Computed values

We ran r²SCAN on N at the Σ27 (115)[1-10] symmetric tilt grain boundary in fcc Cu (interstitial, 3.01 solute atoms per nm²) (remark: may depend on the cell's size) and found that its shortest N-Cu distance is 1.93 Å, its Bader charge of the N solute is -1.12 e and its expansion normal to the boundary, relative to the clean one is 0.18 Å.